When an intermediate of the gas-phase ligand exchange TiF4 + SnCl4 → TiClF3 + SnCl3F (singlet, with both the old and the new bonds) is calculated with PW6B95-D3(BJ)//ωB97X-D3(BJ) (remark: not checked against measurements), the enthalpy at 298 K with respect to the infinitely separated reactants is 27.5 kJ mol⁻¹.
We ran r²SCAN-D4/SMD//B3LYP-D4 on the cleavage of the In–O bond of [In(OH)3-OSi(OH)3]⁻ (a cluster model for indium silicate) by OH⁻ in water (3 further explicit waters, etchant at 1 mol/L, hydrolysis) (remark: this method missed its lab check; continuum solvation is poor at so high a charge; includes the metal's uptake of water; the metal may hold too few waters; forms with a further bridge, which can be much lower, were left out) and found that its ΔG of the product complex vs. separated reactants (25 °C) is -11.2 kJ mol⁻¹.
When a surface In atom (bonded to 5 O, and to O of the adsorbate; 1.4 Å below the adsorbate-free surface's top heavy atom; one of 2 alike) beside the adsorbed product of the step O-H* + Ti(OiPr)4 → O-Ti(OiPr)3* + iPrOH on hydroxylated (111)-oriented slab of bixbyite In2O3 with 3.4 bridged OH groups per nm² (coverage 0.56 per nm²) is calculated with r²SCAN ΔSCF on r²SCAN+rVV10 geometries (remark: its lab check passed, but had no case like this; the product may have lower forms), the In 3d5/2 binding energy shift relative to the substrate peak is 0.17 eV, the In 3d5/2 core-level shift excluding final-state screening, relative to the same line of the substrate is 0.13 eV and the In 3d5/2 final-state shift vs. the substrate line is 0.04 eV.
When Ni/α-Al2O3(0001) (single adatom, clean surface) is calculated with HSE06+D3(BJ)//r²SCAN+rVV10 (remark: the same calculation in r2SCAN+rVV10 missed its lab check on metal adatoms; functionals disagree on its spin), the adatom adsorption energy, E_ads = E(slab+atom) − E(slab) − E(atom) is -1.736 eV.
When hydroxylated m-ZrO2(001) [7.5 bridging OH nm⁻², 1.9 OH nm⁻² → F] (1.07 nm² cell) is calculated with r²SCAN+rVV10 (remark: from a provisional projection), the average ICOHP of the F-Zr bonds for added F coordinated to 2 Zr is -3.46 eV and the mean BO(F–Zr) by ICOBI, added F bonded to 2 Zr is 0.37.
When a C atom (in C5H5; bonded to H and 2 C, and to Pd of the surface; one of 5 alike) of reacted MgCp2 (split into C5H5Mg (on Pd) and C5H5 (on Pd)) on pristine Pd(111) (coverage 0.95 per nm²) is calculated with r²SCAN+rVV10 (remark: other products may be lower), the C-H bond distance is 1.08 Å, the lower end of the C–C bond-length range is 1.43 Å, the longest C–C bond length is 1.46 Å, the adsorbate–surface C–Pd bond length is 2.19 Å and the vertical position with respect to the top non-H surface atom prior to adsorption is 2.2 Å.
When the 2D heterojunction of monolayer SnS2 and polar α-In2Se3-structured monolayer Al2Se3 (1×1 on 1×1 cells, the polar layer strained to fit, the polar layer's dipole away from SnS2, which lies on its sixfold side) is calculated with rev-vdW-DF2 with spin-orbit coupling (remark: not checked against measurements), the vacuum-aligned VBM at Γ (upper-side vacuum) is -6.439 eV, the VBM weight on layer 1 from the bottom is 100 %, the VBM weight on layer 2 from the bottom is 0.00 %, the energy of the conduction band bottom at M with the top-side vacuum level set to zero is -5.453 eV, the fraction of the CBM probability density in layer 1 from the bottom is 6 % and the fraction of the CBM probability density in layer 2 from the bottom is 94 %.
When oxygen vacancy in amorphous In–Ga–O (In:Ga = 3:1) (180-atom sample no. 3) is calculated with HSE06 + transition-state theory with r²SCAN prefactors (remark: a learned potential made the glass; not checked against measurements), the base-10 logarithm of the defect diffusivity in cm²/s at 100 °C, Fermi energy at the conduction band edge, with trapping at charge 0 is -18.5.
We ran r²SCAN on an Ir atom occupying a Zn lattice site in B4 ZnO (net spin 2 μB at charge +1 and 3 μB at charge 0) (remark: one charge would lose its carrier to a band; one vibration describes it poorly; from an extrapolated curve; such barriers missed their lab check, and real ones can be far lower) and found that its Marcus electron-capture barrier, q = +1 is 0.35 eV and its activation barrier for capture of a hole at charge 0, Marcus model is 0.00 eV.
We ran LAK ΔSCF on r²SCAN geometries on a Zn atom (with a share of the trapped electrons; neighbours O at 1.91, 1.94 and 2.07 Å; nearest metal In at 2.66 Å; 1.99 Å from the defect) at an O vacancy with one H 3.5 Å away (charge -1; as H on metal; the missing O was bonded to 1 In and 3 Zn; the metals nearest to the vacant site are In at 1.6 Å, In at 1.8 Å, Zn at 2.0 Å, Zn at 3.6 Å and In at 3.9 Å) in amorphous InGaZnO4 (cooled at 270 K/ps) (remark: not checked against measurements; a learned potential made the glass; metals trap two of the electrons, and in HSE06 such forms are almost never as stable as charge +1; includes a lasting rearrangement of the glass; without the cell's charged background, about 0.2 eV higher per unit of positive charge) and found that its core-electron binding energy shift ΔCEBE of Zn 2p from the Zn mean in the defect-free film is 0.51 eV.
We ran r²SCAN on an O atom (bonded to 4 In; 3.88 Å from the defect) at an O vacancy with one H 2.8 Å away (charge -1; as H on metal; the missing O was bonded to 4 In; the metals nearest to the vacant site are In at 1.7 Å, In at 2.0 Å, In at 2.2 Å, In at 2.4 Å and Ga at 3.4 Å) in amorphous oxide with a metal composition of In:Ga:Zn = 3:2:1 (remark: such values missed their lab check; a learned potential made the glass; it may ionize in a larger cell; metals trap two of the electrons, and in HSE06 such forms are almost never as stable as charge +1) and found that its C_Q (e²qQ/h) of ¹⁷O is 3.04 MHz and its quadrupolar asymmetry parameter ηQ is 0.55.
We ran r²SCAN+rVV10 on the band of the bend of CH bonded to two C and Ru (mixed with the C-C stretch of CH bonded to two C and Ru; the highest in wavenumber of 4 such; 2 modes per cell) at the reacting site after the step N-H* + RuCp2 → N-Ru(C5H5)* + CpH on β-Si3N4(0001) (NH2: 6.0 nm⁻², NH: 6.0 nm⁻²) (1.5 nm² cell) (remark: such values missed their lab check in r2SCAN+rVV10; the product may have lower forms) and found that its lowest harmonic normal-mode frequency within the band is 1417 cm-1 and its harmonic wavenumber of the highest mode in the band is 1430 cm-1.
When a Sn atom occupying an In lattice site paired with a Ga-site vacancy in CuAu-I ordered InGaAs2 (an ordered alloy, in its lowest form at each charge) is calculated with HSE06 (remark: not checked against measurements), the relaxation volume at charge -1, Fermi level at the top of the valence band is -12.4 Å³, the relaxation volume ΔV_rel of the -1 charge state, Fermi energy at the conduction band edge is -29.1 Å³, the dE_f/dε_∥ ((001) biaxial strain, tension positive, charge state -1, EF = E_VBM) is 44 meV/%, the minimum strain derivative of the defect formation energy over orientations, uniaxial tension along [100] of the tetragonal cell, charge state -1, Fermi level at the VBM is 15 meV/% and the max ∂E_form/∂ε for uniaxial stress along tetragonal [100], tension positive, maximum taken over orientations, charge state q = -1, εF = VBM is 28 meV/%.
When the reaction CHCHCHCHCHCH* → 2 CHCHCH* on Ir(100) is calculated with harmonic transition-state theory on optB88-vdW//rev-vdW-DF2 (remark: the same calculation in rev-vdW-DF2 missed its lab check on barriers), the log10 of the forward rate coefficient in s⁻¹ at 200 °C is 0.4, the log10 of the forward rate coefficient in s⁻¹ at 300 °C is 2.7, the log10 of the forward rate coefficient in s⁻¹ at 400 °C is 4.4 and the 300 °C reverse rate constant per site at unit coverages, log10(k/s⁻¹) is -1.3.
We ran RPBE on NiAl3 (Pnma, No. 62) (cementite-type structure, axes c < a < b, in shear on (010) along [100], other stresses relaxed) (remark: not checked against measurements) and found that its critical engineering shear strain at the stress peak is 20.1 %.
We ran r²SCAN ΔSCF on HSE06 geometries on an O atom (bonded to 2 Si at 1.61 to 1.65 Å with an angle of 162°; 4.6 Å from the defect's centre; 0.6 Å into the amorphous SiO2 from the interface) at a Si vacancy with added H (charge +1; 3.1 Å into the Si from the interface) in a stack of SiO2 on Si(001) (model 3) (remark: atoms' shifts narrowly missed their lab check; one small model of the interface; atoms move off their sites) and found that its O 1s XPS peak shift toward higher binding energy from the average position inside the amorphous SiO2 before the defect is introduced is 0.18 eV.